Computed values

FeSbAs (Pmn2₁), (100) slab, thickness t = 4.6 Å by DFT (PBE) (remark: doubtful) -> mean distance to the nearest neighbour 2.279 Å, distance between the film's outermost nuclei 3.083 Å, shortest distance between two atoms 1.971 Å
Al₂InScN₄ (P3m1), (11-20) slab, thickness t = 5.0 Å by DFT (LDA) (remark: doubtful: it includes the strain energy of another functional's geometry) -> surface energy 1.86 J/m²
Hf₃S₄ (C2/m), (001) slab, thickness t = 11.2 Å by DFT (PBEsol) -> work function 3.72 eV
Mo₂Nb₂Ge₃Si₅ (Amm2) by DFT (PBEsol) -> density of states within about 0.4 eV of the Fermi level 0.300 states/eV per atom
SnSiC₂ (P3m1) by PBE+D3(BJ) -> mean electron effective mass 0.36 electron masses
Al₂CuCo (P4/mmm), (110) slab, thickness t = 4.0 Å by DFT (LDA) (remark: doubtful) -> work function 4.70 eV
Cd₂SSe (P4/nmm) by r²SCAN+rVV10 -> lattice constant a 3.927 Å, lattice constant c 11.07 Å
SiO₂ (C222₁) by PBE+D3(BJ) (remark: doubtful: it includes the strain energy of another functional's geometry) -> formation energy -2.69 eV per atom [lab value: SiO2 (quartz, P3121): formation enthalpy = -3.034 eV/atom (298 K)]